RPBE//rev-vdW-DF2 gives B adatom overlayer on W(110) (lateral cell area: 1.14 nm²) an adsorbate formation energy averaged over the layer, 0.9 nm⁻², with chemical potentials set by BH3(g) and H2(g) of -1.02 eV, an adsorbate formation energy averaged over the layer, 5.3 nm⁻², with chemical potentials set by BH3(g) and H2(g) of -1.35 eV, an adsorbate formation energy averaged over the layer, 7.9 nm⁻², with chemical potentials set by BH3(g) and H2(g) of -1.36 eV, an adsorbate formation energy averaged over the layer, 14.9 nm⁻², with chemical potentials set by BH3(g) and H2(g) of -1.24 eV, an adsorbate formation energy averaged over the layer, 16.7 nm⁻², with chemical potentials set by BH3(g) and H2(g) of -1.22 eV and an adsorbate formation energy averaged over the layer, 23.7 nm⁻², with chemical potentials set by BH3(g) and H2(g) of -1.21 eV.
PBEsol predicts that the band of the Mo-O stretch of O bonded to Hf and Mo (the lower in wavenumber of 2 such; one mode per cell) at the reacting site after the step MoO2Cl2 → MoO2Cl* + Cl* on HfO2(-111) (monoclinic, clean surface) (A_cell = 1.3 nm²) (remark: the product may have lower forms) has an average interatomic distance in the bonds that stretch of 1.763 Å.
RPBE on rescaled r²SCAN geometries (VASP) predicts that Zr on Al's site at the intrinsic stacking fault on (111) in Al (space group Fm-3m) (remark: not checked against measurements; the reference site may not be converged) has a ΔE_seg (site adjacent to the fault plane, nearest position, negative = segregation favored) of -0.163 eV.
r2SCAN predicts that Cu on Al's site in Al3Sc (space group Pm-3m) has a point-defect relaxation volume from a 216-site supercell calculation of -3.9 Å3, a shortest defect–Al distance of 2.82 Å and a Bader charge of the Cu defect atom of -0.93 e.
r²SCAN on r²SCAN+rVV10 geometries predicts that an Al atom (in C4H10Al; bonded to 2 C, and to Ge of the surface) of reacted AlEt3 (split into C4H10Al (on Ge) and C2H5 (on Si)) on Si0.5Ge0.5(100)-(2×1):H with one H per dimer atom (at a coverage of 0.82/nm²) (remark: one random arrangement of the alloy; other products may be lower) has a Bader atomic charge q(Al) in the electronic ground state of 2.14 e, a q_Bader(Al) with the core hole (hole charge included) of 1.60 e and a Bader electrons gained by the adsorbate upon core-hole creation (overestimates the charge transfer) of 0.89.
r²SCAN-D4/SMD//B3LYP-D4 with no outer waters predicts that the aqueous conversion of [LaCl(OH)(H2O)7]⁺ (capped square antiprismatic, singlet) to [LaCl(OH)(H2O)6]⁺ (dodecahedral, singlet) (mass-balanced with liquid-phase water) (remark: not checked against measurements) has a standard Gibbs energy change at 25 °C of -5.7 kJ/mol.
HSE06 (relaxed in HSE06) gives fluorine interstitial (F_i) in amorphous In-Ga oxide with In:Ga = 2:1 (site occupied as fluoride at defect charge -1, In cations 2.09, 2.40 and 2.41 Å from F, electron chemical potential at the CBM, ½F2 reference state) (remark: a learned potential made the glass; not checked against measurements; one site in one model; includes a lasting rearrangement of the glass) an E_f (q = -1) of -3.06 eV.
optB88-vdW//r²SCAN+rVV10 predicts that an inhibitor layer of N,N-dimethylaniline (bound by PhNMe2 → PhNMe2*) on amorphous Al2O3 with 7.2 OH/nm² (slab cell with a surface area of 1.11 nm²) (remark: r2SCAN+rVV10 missed its lab check on layers' densities and losses; another form might fill its gaps; one patch of a glass that a learned potential made; the slab has a lower form; this layer may not form) has a differential reaction energy per molecule between coverages of 0 and 0.9 nm⁻² of -1.54 eV.
rev-vdW-DF2 predicts that the adsorbed-state dissociation Rh(CH3NC(CH3)NCH2)* → Rh* + CH3NC(CH3)NCH2* on RhAl(110) terminated by both Al and Rh (remark: an earlier saddle may be higher) has a length of the breaking Rh-N bond in the transition state of 2.69 Å, a ν_imag of the transition state (magnitude, slab frozen) of 59 cm-1, a net atomic Bader charges summed over the adsorbate in the transition state of -1.76 e and a ZPE correction to E_a,fwd of 0.00 eV.
r²SCAN+rVV10 predicts that the reaction Al-N + H2O → Al-OH + H-N of one molecule with one Al-N bond in Al3O3N with an amorphous structure (at one 1.87 Å bond picked for a low transition state, with the attacked Al bonded to 2 O and 2 N, and the leaving N to 4 Al at angles of 82°, 110° and 156° to the bond, in the product) (remark: a learned potential made the glass; other bonds change too) has an atoms-in-molecules (AIM) charge on the Al undergoing attack of 2.46 e, a net atomic charge of the leaving N from Bader analysis of -2.07 e, an AIM charge on the oxygen atom from the reactant molecule of -1.48 e and a partial charge (Bader) on the transferred H of 0.44 e.
rev-vdW-DF2 predicts that adsorbed NH2 on Ru(0001) with preadsorbed NH at 5.9 per nm² (lateral cell area: 1.02 nm²) (remark: the layer rearranges into a lower form than its reference) has a shortest N–Ru bond length between adsorbate and surface of 2.10 Å and a N–H bond length in the adsorbate of 1.02 Å.
vdW-DF2 predicts that BH3 on clean Co(0001) (molecular adsorbate, areal density 1.19 nm⁻²) has a shortest bond from adsorbate B to surface Co of 2.13 Å.